Simulation summary

Task: estimate the vdW-DF2 result for OsO4 on the bare copper (111) surface (coverage 1.14 per nm², intact).
Answer: minimum Os-Cu distance between adsorbate Os and surface Cu 2.88 Å